Computed values

LaLu0.25Rh0.75O3 (space group No. 62), random mixed crystal; DFT-HSE06; calculated band gap with SOC 2.38 eV; calculated band gap bowing parameter 4.24 eV; optical bowing coefficient including spin–orbit interaction 4.02 eV
Zn0.5Mg0.5GeO3 (space group No. 148), random mixed crystal; DFT-HSE06; calculated band gap with SOC 5.03 eV; calculated smallest direct gap 5.28 eV; calculated band gap bowing parameter 0.62 eV
CuAl0.875Ga0.125S2 (space group I-42d), random alloy; DFT-HSE06; calculated band gap with SOC 2.95 eV; calculated band gap bowing parameter 0.66 eV